Simulation summary

reaction Ru(cymene)(chd)* + O* → Ru(cymene)* + cyclo[CH(O)CH2CH2CHCHCH]* on Ru(10-15) precovered with 5.9 O per nm², 1.69 nm² cell, chd: 1,3-cyclohexadiene, cymene: p-cymene
functional: rev-vdW-DF2
remark: the barrier may be far too high, as the path may not begin at the reactant's lowest pose; the layer rearranges into a higher form than its reference, and a lower one may exist; the search may have missed a lower arrangement of the layer; a lower path, on which other bonds change too, may exist; an earlier saddle may be higher
dTS(Ru-C), breaking bond: 2.74 Å
dTS(C-O), forming bond: 1.99 Å
magnitude of the TS imaginary frequency with the slab atoms held fixed: 425 cm-1
net QTAIM charge on the adsorbate in the transition state: -0.48 e
zero-point energy correction to the forward activation energy: -0.01 eV

reaction Ru(dmbd)(CO)3* → Ru(CO)3* + dmbd* on Al-terminated RuAl(100) precovered with 16.1 H per nm², 1.61 nm² cell, dmbd: 2,3-dimethylbutadiene
functional: rev-vdW-DF2
remark: DFT didn't follow the whole path
dTS(Ru-C), breaking bond: 2.20 Å
magnitude of the TS imaginary frequency with the slab atoms held fixed: 80 cm-1
net QTAIM charge on the adsorbate in the transition state: -1.72 e
zero-point energy correction to the forward activation energy: -0.03 eV